Computed values

With HSE06 on r2SCAN geometries, we obtain for an O atom (neighbours Ga at 1.87 Å (which has 4 O), Zn at 2.01 Å (4 O), In at 2.20 Å (5 O); 3.89 Å from the defect) at an O vacancy holding one H (charge -1; as H on metal; the missing O was bonded to 3 In and 1 Ga; nearest metals Ga at 2.0 Å, In at 2.2 Å, In at 2.3 Å, In at 2.7 Å and In at 3.0 Å) in amorphous InGaZnO4 of low density (5.53 g/cm³) (remark: such values missed their lab check; a learned potential made the glass; metals trap two of the electrons, and in HSE06 such forms are almost never as stable as charge +1) a ¹⁷O NMR quadrupolar coupling parameter C_Q of 4.11 MHz and an EFG asymmetry parameter η of 0.14.